{"compound": "SnZrS3Se", "space_group": "Cm", "method": "optPBE-vdW", "volume [Å³/atom]": 25.1}